{"formula": "Tm3Ru", "sg": "Pnma, #62", "xc": "r2SCAN", "shear modulus [GPa]": 32.8, "Young's modulus [GPa]": 85.2, "Poisson ratio": 0.30, "density [g/cm³]": 10.1, "hydrostatic bulk modulus [GPa]": 69.6, "universal anisotropy index": 0.21}
{"formula": "TiCu4Zn", "sg": "Pmmm, #47", "xc": "r2SCAN", "shear modulus [GPa]": 47.5, "Young's modulus [GPa]": 128, "Poisson ratio": 0.35, "density [g/cm³]": 8.07, "hydrostatic bulk modulus [GPa]": 144, "universal anisotropy index": 3.1}
{"formula": "Sr2AlVO5", "sg": "Ima2, #46", "xc": "r2SCAN+U", "shear modulus [GPa]": 71.0, "Young's modulus [GPa]": 181, "Poisson ratio": 0.28, "density [g/cm³]": 4.70, "hydrostatic bulk modulus [GPa]": 133, "universal anisotropy index": 0.15}
{"formula": "Ti3Ni2Zn3", "sg": "P-62m, #189", "xc": "r2SCAN", "shear modulus [GPa]": 57.0, "Young's modulus [GPa]": 150, "Poisson ratio": 0.32, "density [g/cm³]": 6.65, "hydrostatic bulk modulus [GPa]": 136, "universal anisotropy index": 0.07}
{"formula": "Mg14FeVO16", "sg": "P4/mmm", "xc": "r2SCAN+U", "shear modulus [GPa]": 125, "Young's modulus [GPa]": 302, "Poisson ratio": 0.20, "density [g/cm³]": 3.87, "hydrostatic bulk modulus [GPa]": 169, "universal anisotropy index": 0.05}
{"formula": "Ni2PtSe4", "sg": "P-1, #2", "xc": "r2SCAN", "shear modulus [GPa]": 36.3, "Young's modulus [GPa]": 95.5, "Poisson ratio": 0.31, "density [g/cm³]": 8.14, "hydrostatic bulk modulus [GPa]": 80.7, "universal anisotropy index": 1.1}
{"formula": "ordered Y4Sn0.5Ge2.5", "sg": "I-4, #82", "xc": "r2SCAN", "shear modulus [GPa]": 43.9, "Young's modulus [GPa]": 109, "Poisson ratio": 0.24, "density [g/cm³]": 5.57, "hydrostatic bulk modulus [GPa]": 69.4, "universal anisotropy index": 0.32}
{"formula": "AuTe2F", "sg": "Cm, #8", "xc": "r2SCAN+rVV10", "shear modulus [GPa]": 16.9, "Young's modulus [GPa]": 44.0, "Poisson ratio": 0.30, "density [g/cm³]": 8.00, "hydrostatic bulk modulus [GPa]": 34.3, "universal anisotropy index": 2.3}
{"formula": "Ti6Co16Si7", "sg": "Fm-3m, #225", "xc": "r2SCAN", "shear modulus [GPa]": 123, "Young's modulus [GPa]": 305, "Poisson ratio": 0.25, "density [g/cm³]": 6.97, "hydrostatic bulk modulus [GPa]": 200, "universal anisotropy index": 0.01}
{"formula": "SrWON2", "sg": "P1, #1", "xc": "r2SCAN", "shear modulus [GPa]": 87.0, "Young's modulus [GPa]": 219, "Poisson ratio": 0.26, "density [g/cm³]": 8.13, "hydrostatic bulk modulus [GPa]": 146, "universal anisotropy index": 0.76}
{"formula": "CaMgAg2Ga2", "sg": "P-3m1, #164", "xc": "r2SCAN", "shear modulus [GPa]": 30.8, "Young's modulus [GPa]": 78.9, "Poisson ratio": 0.28, "density [g/cm³]": 5.66, "hydrostatic bulk modulus [GPa]": 56.6, "universal anisotropy index": 0.85}
{"formula": "SrNiCuSi", "sg": "R3m, #160", "xc": "r2SCAN", "shear modulus [GPa]": 37.1, "Young's modulus [GPa]": 96.3, "Poisson ratio": 0.30, "density [g/cm³]": 5.23, "hydrostatic bulk modulus [GPa]": 76.1, "universal anisotropy index": 2.8}
{"formula": "BaSrCa2Zn", "sg": "P4/mmm, #123", "xc": "r2SCAN", "shear modulus [GPa]": 9.7, "Young's modulus [GPa]": 24.6, "Poisson ratio": 0.26, "density [g/cm³]": 2.71, "hydrostatic bulk modulus [GPa]": 17.2, "universal anisotropy index": 0.10}
{"formula": "CeHf3O8", "sg": "P1, #1", "xc": "r2SCAN", "shear modulus [GPa]": 96.6, "Young's modulus [GPa]": 251, "Poisson ratio": 0.30, "density [g/cm³]": 9.43, "hydrostatic bulk modulus [GPa]": 209, "universal anisotropy index": 0.32}
{"formula": "rock-salt SrS", "sg": "Fm-3m, #225", "xc": "r2SCAN+rVV10", "shear modulus [GPa]": 36.1, "Young's modulus [GPa]": 88.7, "Poisson ratio": 0.23, "density [g/cm³]": 3.65, "hydrostatic bulk modulus [GPa]": 54.4, "universal anisotropy index": 0.56, "experiment": "density = 3.7 g/cm³ (cubic, 288 K), bulk modulus = 58 GPa"}
{"formula": "Ni2ZnSi", "sg": "P4/mmm, #123", "xc": "r2SCAN", "shear modulus [GPa]": 69.8, "Young's modulus [GPa]": 185, "Poisson ratio": 0.33, "density [g/cm³]": 7.77, "hydrostatic bulk modulus [GPa]": 179, "universal anisotropy index": 1.2}
{"formula": "Ba2TaN3", "sg": "C2/c", "xc": "r2SCAN", "shear modulus [GPa]": 31.4, "Young's modulus [GPa]": 81.3, "Poisson ratio": 0.30, "density [g/cm³]": 6.79, "hydrostatic bulk modulus [GPa]": 65.3, "universal anisotropy index": 0.69}
{"formula": "Zr6RuAl2", "sg": "P-62m", "xc": "r2SCAN", "shear modulus [GPa]": 52.7, "Young's modulus [GPa]": 137, "Poisson ratio": 0.29, "density [g/cm³]": 6.28, "hydrostatic bulk modulus [GPa]": 111, "universal anisotropy index": 0.01}
{"formula": "Sr2YSbO6", "sg": "Fm-3m", "xc": "r2SCAN", "shear modulus [GPa]": 73.3, "Young's modulus [GPa]": 189, "Poisson ratio": 0.29, "density [g/cm³]": 5.58, "hydrostatic bulk modulus [GPa]": 147, "universal anisotropy index": 0.84}
{"formula": "LiSiBO4", "sg": "I-4, #82", "xc": "r2SCAN", "shear modulus [GPa]": 76.8, "Young's modulus [GPa]": 184, "Poisson ratio": 0.20, "density [g/cm³]": 2.77, "hydrostatic bulk modulus [GPa]": 102, "universal anisotropy index": 0.40}
{"formula": "Ca3Ni7Si2", "sg": "R-3m", "xc": "r2SCAN", "shear modulus [GPa]": 51.4, "Young's modulus [GPa]": 133, "Poisson ratio": 0.29, "density [g/cm³]": 5.57, "hydrostatic bulk modulus [GPa]": 107, "universal anisotropy index": 0.33}
{"formula": "AgGaO(SO4)", "sg": "C2/c, #15", "xc": "r2SCAN", "shear modulus [GPa]": 28.1, "Young's modulus [GPa]": 76.5, "Poisson ratio": 0.36, "density [g/cm³]": 5.16, "hydrostatic bulk modulus [GPa]": 85.5, "universal anisotropy index": 4.1}
{"formula": "Sr2ZnAsP", "sg": "Cmc21, #36", "xc": "r2SCAN+rVV10", "shear modulus [GPa]": 23.7, "Young's modulus [GPa]": 61.0, "Poisson ratio": 0.29, "density [g/cm³]": 4.46, "hydrostatic bulk modulus [GPa]": 45.5, "universal anisotropy index": 3.0}
{"formula": "MgNi7B3", "sg": "I41/amd, #141", "xc": "r2SCAN", "shear modulus [GPa]": 86.5, "Young's modulus [GPa]": 230, "Poisson ratio": 0.33, "density [g/cm³]": 7.38, "hydrostatic bulk modulus [GPa]": 220, "universal anisotropy index": 0.02}
{"formula": "Bi5S7", "sg": "C2/m, #12", "xc": "r2SCAN+rVV10", "shear modulus [GPa]": 14.7, "Young's modulus [GPa]": 39.8, "Poisson ratio": 0.35, "density [g/cm³]": 6.84, "hydrostatic bulk modulus [GPa]": 43.1, "universal anisotropy index": 0.78}
{"formula": "CaMgPd2Si2", "sg": "P-3m1, #164", "xc": "r2SCAN", "shear modulus [GPa]": 40.9, "Young's modulus [GPa]": 106, "Poisson ratio": 0.30, "density [g/cm³]": 5.07, "hydrostatic bulk modulus [GPa]": 83.4, "universal anisotropy index": 0.96}
{"formula": "C10H8CdClN3O2", "sg": "P-1, #2", "xc": "r2SCAN+rVV10", "shear modulus [GPa]": 4.0, "Young's modulus [GPa]": 10.8, "Poisson ratio": 0.34, "density [g/cm³]": 2.13, "hydrostatic bulk modulus [GPa]": 10.5, "universal anisotropy index": 6.7}
{"formula": "sinkankasite (MnAl(HPO4)2(OH)·6H2O)", "xc": "r2SCAN+U+rVV10", "shear modulus [GPa]": 25.5, "Young's modulus [GPa]": 64.3, "Poisson ratio": 0.26, "density [g/cm³]": 2.31, "hydrostatic bulk modulus [GPa]": 42.5, "universal anisotropy index": 0.93, "experiment": "density = 2.27 g/cm³ (sinkankasite, triclinic)"}
{"formula": "MgCoSnF6", "sg": "P312, #149", "xc": "r2SCAN+U", "shear modulus [GPa]": 25.3, "Young's modulus [GPa]": 68.5, "Poisson ratio": 0.35, "density [g/cm³]": 4.20, "hydrostatic bulk modulus [GPa]": 73.8, "universal anisotropy index": 0.95}
{"formula": "CaYAu2", "sg": "P4/mmm, #123", "xc": "r2SCAN", "shear modulus [GPa]": 25.9, "Young's modulus [GPa]": 68.8, "Poisson ratio": 0.33, "density [g/cm³]": 9.27, "hydrostatic bulk modulus [GPa]": 66.9, "universal anisotropy index": 0.03}
{"formula": "Mn2TaAl", "sg": "P4/mmm, #123", "xc": "r2SCAN", "shear modulus [GPa]": 77.9, "Young's modulus [GPa]": 196, "Poisson ratio": 0.26, "density [g/cm³]": 9.11, "hydrostatic bulk modulus [GPa]": 136, "universal anisotropy index": 1.7}
{"formula": "Na2Cu(NO3)4", "sg": "P21/c, #14", "xc": "r2SCAN", "shear modulus [GPa]": 11.4, "Young's modulus [GPa]": 29.6, "Poisson ratio": 0.30, "density [g/cm³]": 2.47, "hydrostatic bulk modulus [GPa]": 23.8, "universal anisotropy index": 0.50}